Simulation summary

The (110) surface of SrAg2GeS4 (Pmn21) (10.6 Å film) was studied in r2SCAN, where its CBM depth below vacuum equals 3.19 eV.